DFT results

gaseous C5F7 (SMILES F[C]1C(F)=C(F)C(F)(F)C1(F)F) by ωB97M-V//ωB97X-D3(BJ) (remark: not checked against measurements) → first adiabatic ionization energy 8.58 eV
gaseous Al(NEt2)3, name: tris(diethylamido)aluminium by ωB97M-V//ωB97X-D3(BJ) (remark: not checked against measurements) → first adiabatic ionization energy 7.09 eV
gaseous GaF2Cl, name: chlorodifluorogallium by PBE0-D3(BJ)//ωB97X-D3(BJ) (remark: not checked against measurements) → first adiabatic ionization energy 12.15 eV, EA_v 0.66 eV, adiabatic electron affinity 1.89 eV, E(neutral) − E(anion) at the anion's equilibrium geometry 3.23 eV
gaseous PtF3, name: platinum trifluoride by ωB97M-V//ωB97X-D3(BJ) (remark: not checked against measurements; a ground state's spin is unsure) → first adiabatic ionization energy 11.76 eV